Q: What does DFT-r2SCAN give for Sc₄Ge₃ (space group I4̄3d)?
A: The elongation of the equilibrium crystal habit is 1, the flatness of the equilibrium crystal shape is 1, the weighted surface energy γ̄ (Wulff shape) is 1.46 J m-2, the formation energy of a 5 nm nanoparticle is -0.705 eV per atom, the sphericity of the Wulff shape is 0.98 and the contribution of {100} to the surface area of the equilibrium crystal shape (ECS) is 18.6 %.

Task: estimate the DFT-HSE06 result for calcium ferrite-type CaAl₂O₄.
Answer: calculated E_gap 6.76 eV

Q: What does B3LYP give for VAl₇Cu₈O₁₆ (space group R3̄m)?
A: The largest atom-resolved magnetic moment is 1.54 Bohr magnetons, the saturation magnetic polarisation Js is 0.00 T and the energy of the lowest non-ferromagnetic order relative to the ferromagnetic state is -2 meV per magnetic atom.

Task: estimate the the study of adsorption in HSE06+D4 (starting from r2SCAN's structures) result for the (01-18) surface of Ti2Nb2C3N (space group R-3m).
Answer: ΔE_ads of Cl (HSE06-D4) -1.31 eV

Q: What does DFT-r2SCAN give for W in dilute solid solution in γ-Nb₄N₃ (space group I4/mmm)?
A: The enthalpy of dissolution per W atom is 1.00 eV, the solution energy of W at the solubility limit is 1.00 eV and the W solute misfit volume ΔV is -2.1 Å3.

Task: estimate the DFT-r2SCAN result for ZnY₃N (space group Pnma).
Answer: heat of formation -0.98 eV per atom

Task: estimate the DFT-r2SCAN result for BaSe₂S (space group P4̄2₁m).
Answer: average volume per atom 28.2 Å3/atom

Q: What does r2SCAN+rVV10 give for Sn₂PdLi (space group R3m)?
A: The net magnetization is 0.00 Bohr magnetons per atom.